Simulation summary

Compound; Case; Method; Remark; Initial-state O 1s binding-energy shift (relative to its element's mean in the defect-free film) [eV]; Initial-state O 1s binding-energy shift (relative to the same atom without the defect) [eV]
reduced-density amorphous InGaZnO4 (ρ = 4.75 g cm⁻³); "O atom (bonded to 1 In, 1 Ga and 1 Zn; 2.81 Å from the defect) at an O vacancy holding one H (charge -1; as H on metal; the missing O was bonded to 2 In and 1 Ga; nearest metals Ga at 1.7 Å, In at 2.6 Å, Ga at 3.2 Å, Zn at 3.3 Å and In at 3.5 Å)"; r2SCAN; "not checked against measurements; a learned potential made the glass; it may ionize in a larger cell; metals trap two of the electrons, and in HSE06 such forms are almost never as stable as charge +1; without the cell's charged background, about 0.2 eV higher per unit of positive charge; with the core hole its sign may differ"; 0.49; -0.02